tetragonal CoLa2O4 [I4/mmm]
functional: PET-OMat-S (machine-learned potential)
lowest Γ-point phonon frequency excluding acoustic modes (imaginary reported as negative): 49.71 cm^-1

Co2InNi [P4/mmm]
functional: GGA-PBEsol
lowest Γ-point phonon frequency excluding acoustic modes (imaginary reported as negative): 94.80 cm^-1

GeTi [Cmmm], at the lattice parameters of TiSi
functional: DFT-LDA
lowest Γ-point phonon frequency excluding acoustic modes (imaginary reported as negative): 111.5 cm^-1

CrMoTa2 [P4/mmm]
functional: GGA-PBEsol
lowest Γ-point phonon frequency excluding acoustic modes (imaginary reported as negative): 138.7 cm^-1

IrSeF [P3m1]
functional: DFT-LDA
remark: doubtful: it relaxed to a cell whose proportions differ from the given one's by over 8%
lowest Γ-point phonon frequency excluding acoustic modes (imaginary reported as negative): 212.8 cm^-1

Co3Mn [P-6m2]
functional: SevenNet-0 (machine-learned potential)
lowest Γ-point phonon frequency excluding acoustic modes (imaginary reported as negative): 112.8 cm^-1

FeNi4Rh [Amm2]
functional: PET-OMat-S (machine-learned potential)
lowest Γ-point phonon frequency excluding acoustic modes (imaginary reported as negative): 144.6 cm^-1

MnSbSrZn [P4/nmm]
functional: GGA-PBEsol
remark: not the ground state
lowest Γ-point phonon frequency excluding acoustic modes (imaginary reported as negative): 40.70 cm^-1

N3NbSr3 [Cmcm]
functional: r²SCAN
lowest Γ-point phonon frequency excluding acoustic modes (imaginary reported as negative): 26.29 cm^-1

C3N2TaZr4 [R-3m]
functional: PET-OMAD-S (machine-learned potential)
lowest Γ-point phonon frequency excluding acoustic modes (imaginary reported as negative): 93.48 cm^-1

Rb3Ag3As2 [R-3m]
functional: GGA-PBEsol
lowest Γ-point phonon frequency excluding acoustic modes (imaginary reported as negative): 48.25 cm^-1

MgTaIr2 [P4/mmm]
functional: GGA-PBEsol
lowest Γ-point phonon frequency excluding acoustic modes (imaginary reported as negative): 117.2 cm^-1
reflectance at 589 nm: 50.92 %
refractive index at 193 nm: 1.404

Fe2NiPd3Pt2 [Amm2]
functional: EAM (force field)
lowest Γ-point phonon frequency excluding acoustic modes (imaginary reported as negative): 75.03 cm^-1

Br2Pb3Te2 [C2/m]
functional: MACE-MPA-0 (machine-learned potential)
lowest Γ-point phonon frequency excluding acoustic modes (imaginary reported as negative): 37.29 cm^-1

ordered Al0.8Ga0.2Sb [I-4]
functional: GGA-PBEsol
lowest Γ-point phonon frequency excluding acoustic modes (imaginary reported as negative): 71.42 cm^-1

Pb5S3SnTe3 [P3m1]
functional: SevenNet-l3i5 (machine-learned potential)
lowest Γ-point phonon frequency excluding acoustic modes (imaginary reported as negative): -39.96 cm^-1

Si2H8NO2P [P21/c]
functional: rVV10
lowest Γ-point phonon frequency excluding acoustic modes (imaginary reported as negative): 37.80 cm^-1

CN2TiZr2 [P3m1]
functional: PET-OMAD-S (machine-learned potential)
lowest Γ-point phonon frequency excluding acoustic modes (imaginary reported as negative): 147.7 cm^-1

Ga2N4ScY [Pmm2]
functional: GGA-PBEsol
lowest Γ-point phonon frequency excluding acoustic modes (imaginary reported as negative): 107.3 cm^-1
mean clamped-ion dielectric constant: 6.884
strong-absorption onset (α = 10 μm⁻¹): 3.057 eV
reflectance at 589 nm: 24.70 %
refractive index at 589 nm: 2.976
imaginary part of the refractive index at 589 nm: 0.021

AlB2N2P [P3m1]
functional: PET-OMAD-S (machine-learned potential)
lowest Γ-point phonon frequency excluding acoustic modes (imaginary reported as negative): 112.5 cm^-1

CoMn2Ni [P-6m2]
functional: HSE
remark: doubtful: the run may have ended in a false, metastable or unconverged electronic or spin state
lowest Γ-point phonon frequency excluding acoustic modes (imaginary reported as negative): 66.32 cm^-1

Ba2Cu2S5U [C2/m]
functional: GGA-PBEsol
lowest Γ-point phonon frequency excluding acoustic modes (imaginary reported as negative): 65.51 cm^-1

C8H12N4 [P-1], at 2 GPa
functional: PET-OMAD-S+D3(BJ) (machine-learned potential)
lowest Γ-point phonon frequency excluding acoustic modes (imaginary reported as negative): 89.67 cm^-1

AlGa3NP3 [Amm2]
functional: GFN1-xTB (tight binding)
lowest Γ-point phonon frequency excluding acoustic modes (imaginary reported as negative): 68.48 cm^-1

LaMnSn2Ti [I-4m2]
functional: r²SCAN
remark: doubtful
lowest Γ-point phonon frequency excluding acoustic modes (imaginary reported as negative): 59.62 cm^-1

AlC2N3Ti4 [R3m]
functional: PET-OMat-S (machine-learned potential)
lowest Γ-point phonon frequency excluding acoustic modes (imaginary reported as negative): 133.8 cm^-1

InLuSe2 [R-3m]
functional: GGA-PBEsol
lowest Γ-point phonon frequency excluding acoustic modes (imaginary reported as negative): 47.88 cm^-1

GeI6Mn2 [P-31m]
functional: rev-vdW-DF2
lowest Γ-point phonon frequency excluding acoustic modes (imaginary reported as negative): 47.69 cm^-1

Ge6TaV2 [C222]
functional: MACE-MPA-0 (machine-learned potential)
lowest Γ-point phonon frequency excluding acoustic modes (imaginary reported as negative): 102.7 cm^-1

Cd4Te3S [Pm-3m]
functional: GGA-PBEsol
lowest Γ-point phonon frequency excluding acoustic modes (imaginary reported as negative): -69.00 cm^-1

In4SnC2S [P-6m2]
functional: PET-MAD-S 1.6 (machine-learned potential)
lowest Γ-point phonon frequency excluding acoustic modes (imaginary reported as negative): -35.40 cm^-1

F5LaSr [C2/c]
functional: PET-MAD-S 1.6 (machine-learned potential)
lowest Γ-point phonon frequency excluding acoustic modes (imaginary reported as negative): -58.04 cm^-1